Task: estimate the r2SCAN+U result for RbVF4·2H2O (space group C2/c).
Answer: Δa/a (%) per 1% ΔV/V 0.08, relative change in lattice constant b (%) for a volume expansion of 1% 0.52 and % change in c per 1% change in cell volume 0.39

Q: What does DFT-r2SCAN give for BaZn2 (space group C2/c)?
A: The Δa/a (%) per 1% ΔV/V is 0.25, the relative change in lattice constant b (%) for a volume expansion of 1% is 0.43 and the % change in c per 1% change in cell volume is 0.36.

Task: estimate the DFT-r2SCAN result for olivine Mn2GeS4.
Answer: Δa/a (%) per 1% ΔV/V 0.39, relative change in lattice constant b (%) for a volume expansion of 1% 0.39 and % change in c per 1% change in cell volume 0.22

Task: estimate the DFT-r2SCAN result for Ti4Ge3Si (space group P21/m).
Answer: Δa/a (%) per 1% ΔV/V 0.31, relative change in lattice constant b (%) for a volume expansion of 1% 0.29 and % change in c per 1% change in cell volume 0.40

Task: estimate the r2SCAN+U result for BaLuCuFeO5 (space group P4mm).
Answer: Δa/a (%) per 1% ΔV/V 0.09 and % change in c per 1% change in cell volume 0.82

Task: estimate the DFT-r2SCAN result for ThTa2O7 (space group C2/m).
Answer: Δa/a (%) per 1% ΔV/V 0.52, relative change in lattice constant b (%) for a volume expansion of 1% 0.21 and % change in c per 1% change in cell volume 0.25

Q: What does DFT-r2SCAN give for BaNi2Ge (space group Pmmn)?
A: The Δa/a (%) per 1% ΔV/V is 0.21, the relative change in lattice constant b (%) for a volume expansion of 1% is 0.31 and the % change in c per 1% change in cell volume is 0.48.

Q: What does DFT-r2SCAN give for Y3GaS6 (space group Cmc21)?
A: The Δa/a (%) per 1% ΔV/V is 0.29, the relative change in lattice constant b (%) for a volume expansion of 1% is 0.42 and the % change in c per 1% change in cell volume is 0.29.

Q: What does r2SCAN+U give for MnO(SeO4) (space group C2/c)?
A: The Δa/a (%) per 1% ΔV/V is 0.61, the relative change in lattice constant b (%) for a volume expansion of 1% is 0.26 and the % change in c per 1% change in cell volume is 0.24.

Q: What does DFT-r2SCAN give for Mg3BN3 (magnesium boron nitride) (space group P4/mmm)?
A: The Δa/a (%) per 1% ΔV/V is 0.35 and the % change in c per 1% change in cell volume is 0.30.

Q: What does DFT-r2SCAN give for TbGa6 (space group P4/nbm)?
A: The Δa/a (%) per 1% ΔV/V is 0.40 and the % change in c per 1% change in cell volume is 0.20.

Task: estimate the r2SCAN+U result for Ba3Nb2MoO9 (space group P-3m1).
Answer: Δa/a (%) per 1% ΔV/V 0.34 and % change in c per 1% change in cell volume 0.33

Q: What does r2SCAN+rVV10 give for BaSrMgAsP (space group Cmc21)?
A: The Δa/a (%) per 1% ΔV/V is 0.23, the relative change in lattice constant b (%) for a volume expansion of 1% is 0.28 and the % change in c per 1% change in cell volume is 0.49.

Q: What does DFT-r2SCAN give for hexagonal tricobalt nitride?
A: The Δa/a (%) per 1% ΔV/V is 0.36 and the % change in c per 1% change in cell volume is 0.28.

Q: What does DFT-r2SCAN give for Zr3Cu4Ge2 (space group P-62m)?
A: The Δa/a (%) per 1% ΔV/V is 0.36 and the % change in c per 1% change in cell volume is 0.28.

Task: estimate the DFT-r2SCAN result for CsNb(PO4)2 (space group C2/m).
Answer: Δa/a (%) per 1% ΔV/V 0.35, relative change in lattice constant b (%) for a volume expansion of 1% 0.03 and % change in c per 1% change in cell volume 0.59